Crystal & System & Method & Remark & N 1s binding energy (referenced to the vacuum level of the adsorbate-free surface, calibrated to one measured line) [eV] & XPS chemical shift of N 1s from the substrate component [eV] \\
\hline
bare β-Si3N4 (0001) surface & surface N atom (bonded to 3 Si, and to B of the adsorbate; 0.1 Å below the adsorbate-free surface's top heavy atom) beside intact adsorbed BCl3, surface concentration Γ = 0.67 nm⁻² & HSE06 ΔSCF on r2SCAN+rVV10 geometries & its lab check passed, but had no case like this; the surface is metastable, as it has a lower form; at best metastable, as a reacted form is lower & 404.83 & 2.17 \\